DFT results

formula  symmetry  system  method  remark  result
LaRuSn3  I4mm  (100) surface, 4.7 Å film  optPBE-vdW  doubtful  density of states within about 0.2 eV of the Fermi energy 0.619 states/eV per atom
tetragonal silicon disulfide  -  $\mathrm{Mo_{Si}}$ center, on 1 of 8 sublattice sites  r²SCAN  -  unit-cell edge length a 5.551 Å; c-axis length 8.938 Å; mean dopant–neighbour distance over the 4 closest atoms 2.252 Å; relative change in volume per atom 3.016 %
BaLaZn$_{2}$Si$_{2}$  P$\bar{3}$m1  -  r²SCAN  -  density of states within about 0.2 eV of the Fermi energy 0.525 states/eV per atom
ordered Ga$_{0.5}$Al$_{0.5}$P$_{0.75}$As$_{0.25}$  Pm  -  HSE06  -  calculated largest energy gap near the Fermi level 2.057 eV; calculated electronic gap between occupied and empty levels 2.057 eV
Ca$_{2}$Ir$_{4}$ZnP$_{3}$  P$\bar{4}$m2  $\mathrm{Ca_{i}}^{0}$ center, 30-atom simulation cell  r²SCAN  -  displacement d$_{max}$ of the most displaced host atom 1.569 Å
Cs$_{2}$RbGaF$_{6}$  Fm$\bar{3}$m  $\mathrm{Cs_{Rb}}^{0}$ center, pure-element reservoirs, 40-atom supercell  PBEsol  -  E$_{f}$ 0.36 eV
SrPd2Al  Pmmn  (010) surface, 13.7 Å film  LDA  doubtful: it includes the strain energy of another functional's geometry  surface energy per unit area 1.32 J m-2
scandium nickel borocarbide (ScNi$_{2}$B$_{2}$C)  I4/mmm  -  PBEsol+DMFT  -  largest screened d-shell local moment in the paramagnetic phase 0.050 μB; maximum equal-time d-shell moment 1.041 μB; mass enhancement factor 1.145
Pd$_{3}$Se$_{2}$  Cmcm  (100) facet, d$_{slab}$ = 5.4 Å  HISS  -  E$_{vac}$ − E$_{F}$ 5.16 eV
W2MoGe2Si4  I4mm  -  SevenNet-l3i5 (machine-learned potential)  without LO-TO splitting  highest-frequency Γ mode without LO–TO splitting 452 cm-1
Ti$_{3}$In  Pm$\bar{3}$m  (111) facet, d$_{slab}$ = 11.9 Å  PBEsol+SOC  -  E$_{vac}$ − E$_{F}$ 4.37 eV
Hf$_{2}$TiRh$_{3}$  P4/mmm  (101) facet, d$_{slab}$ = 8.8 Å  HSE06  -  E$_{vac}$ − E$_{F}$ 3.96 eV
YCo$_{2}$Ga$_{2}$  P4/nmm  -  PBEsol  -  unit-cell edge length a 4.026 Å; c-axis length 9.565 Å; mass density 7.415 g/cm³; mean nearest-neighbor separation 2.487 Å; smallest interatomic separation 2.337 Å
TaPtSi  F$\bar{4}$3m  -  PET-OMat-S (machine-learned potential)  -  volume 17.9 Å³ per atom
Ti$_{4}$NiZn  P4/mmm  (110) facet, d$_{slab}$ = 6.3 Å  r²SCAN  -  net spin moment 0.51 μB/atom
Zr$_{2}$ZnN  Cmcm  (001) facet, d$_{slab}$ = 4.4 Å  HSE06  doubtful: it includes the strain energy of another functional's geometry  surface energy per unit area 1.63 J m-2
copper germanium telluride (Cu$_{2}$GeTe$_{3}$)  Cm  $\mathrm{Pb_{Ge}}$ center, on 1 of 5 sublattice sites  optB88-vdW  doubtful: it includes the strain energy of another functional's geometry  ΔE$_{sub}$ 0.12 eV
NbRu$_{3}$Si$_{2}$  P4/mmm  $\mathrm{Mo_{Nb}}$ center, on 1 of 4 sublattice sites  r²SCAN  -  density of states within about 0.4 eV of the Fermi energy 0.505 states/eV per atom
Mg$_{2}$TaPt$_{3}$  P4/mmm  -  PBEsol  -  frequency of the lowest Γ-point optical mode (negative values denote imaginary frequencies) 62.22 cm-1
ordered Mg$_{0.5}$Zn$_{0.5}$Hf$_{0.5}$Zr$_{0.5}$  P4mm  $\mathrm{Ta_{Hf}}$ center, on 1 of 8 sublattice sites  r2SCAN+SOC  -  density of states within about 0.4 eV of the Fermi energy 0.683 states/eV per atom
Ba5SrLu4O10Te2  I4mm  -  MACE-MPA-0 (machine-learned potential)  -  Γ-point frequency of the computational cell's topmost phonon branch 672.0 cm-1; alloy formation enthalpy from the P4/mmm parent compounds Sr$_{3}$Lu$_{2}$O$_{5}$Te and Ba$_{3}$Lu$_{2}$O$_{5}$Te -5.505 meV per atom
cubic calcium metasilicate perovskite  -  $\mathrm{Nb_{Ca}}$ center, on 1 of 8 sublattice sites  HSE06  doubtful: it includes the strain energy of another functional's geometry  ΔE$_{sub}$ 7.22 eV
Cs$_{2}$SrZn$_{2}$Se$_{4}$  C2/m  (010) facet, d$_{slab}$ = 8.4 Å  PBEsol  -  electron affinity χ 2.63 eV
Ta$_{2}$Ru$_{3}$Si$_{2}$  R3m  $\mathrm{Si_{Ru}}^{0}$ center (site 1 of 3), 28-atom simulation cell  HSE06  -  calculated largest energy gap near the Fermi level 0.417 eV; calculated electronic gap between occupied and empty levels 0.000 eV; highest spin moment of any atom 0.192 μB